Computed values

| formula | space group | system | method | remark | result |
|---|---|---|---|---|---|
| ordered Zr0.75Ti0.25N | R-3m | - | PBE | - | a 3.199 Å; unit-cell edge length c 31.20 Å |
| InSc2N3 | I4/mmm | Si atom occupying a N lattice site (next to 4 In and 2 Sc), 1 in every 15 substituted | PBEsol | doubtful | total spin magnetic moment of the cell 0.991 μ_B |